In2GaSb3 (space group Imm2), (010) surface, 13.5 Å film; r2SCAN; surface energy per unit area: 0.48 J/m^2
Na2Zn2AsSb (space group P4mm), lithium on the zinc site, 25% Li; MS2; density of states N(E) averaged over approximately EF ± 0.4 eV: 0.143 states/eV per atom
Fe2NiSe3 (space group P21/m); LDA (remark: doubtful: it includes the strain energy of another functional's geometry); formation energy per atom: -0.19 eV per atom
MgZn5O6 (space group Cm); PBE0@PBE; theoretical widest gap in the density of states around EF: 3.557 eV; theoretical electronic gap between occupied and empty levels: 3.557 eV
WC-type niobium nitride(11-20) slab, 4.4 Å film; PBE; density of states N(E) averaged over approximately EF ± 0.2 eV: 0.928 states/eV per atom
orthorhombic PtSi (space group Pnma), (010) surface, 5.4 Å film; r2SCAN; work function: 4.88 eV; vs observed: PtSi (Pnma): work function = 4.97 eV
WSeTe (space group P-3m1), neutral selenium-on-tungsten antisite, 24-atom cell, from the pure elements; r2SCAN+rVV10 (remark: doubtful: it includes the strain energy of another functional's geometry); defect formation energy: 3.76 eV
WGeSi (space group I4mm), tin on the germanium site, 1 in 9; r2SCAN (remark: doubtful: it includes the strain energy of another functional's geometry); ΔE_sub: 1.19 eV